* CdCl2-type cadmium bromide: HSE06+D3 energy of formation -1.0 eV/atom; vs observed: formation enthalpy = -316.2 kJ/mol (298 K)
* Zn2NiMg in #216: r²SCAN energy of formation -0.1 eV/atom
* SnNiCs2Cl6 in #166: r²SCAN+rVV10 energy of formation -1.7 eV/atom
* Pt3SbSe5 in #146: r²SCAN energy of formation -0.4 eV/atom
* HgPdLa in #189: r²SCAN energy of formation -0.8 eV/atom
* BiBr3 in P63/m: r²SCAN+D4 energy of formation -0.8 eV/atom; vs observed: BiBr3 (P21/c): formation enthalpy = -276.1 kJ/mol (298 K)
* Bi2TcHf6 in #189: r²SCAN energy of formation -0.2 eV/atom
* Cr2Se2Br in #62: r²SCAN energy of formation -0.9 eV/atom
* LiTlO in Pmmn: r²SCAN+rVV10 energy of formation -1.3 eV/atom
* Mn2SrSb2 in #164: PBE energy of formation -0.3 eV/atom
* RbLaC2O6 in #166: r²SCAN energy of formation -2.3 eV/atom
* La2Ca2N3I in #166, no spin: HSE06 energy of formation -1.3 eV/atom